Computed values

According to DFT-PBEsol, ScCu₂InO₄ (space group P3̄m1, trigonal) has a calculated direct gap E_g,dir of 1.063 eV.

At the DFT-PBEsol level, InAlAs2 (space group P-6m2) shows a formation enthalpy of -0.02 eV atom⁻¹.

At the MACE-MPA-0 (machine-learned potential) level, Zr₁₀AlPb₆Sn (space group P3̄1m, trigonal) (under uniaxial strain of +2.25% in the [112̄0] direction) shows a strain energy per atom of 5.552 meV/atom and a longitudinal stress in uniaxial tension (+) or compression (−) of 3.346 GPa.

According to rSCAN, WMo₂ReS₈ (space group P6̄m2, hexagonal) has a N(E) within ~0.4 eV of E_F of 0.239 states/eV per atom.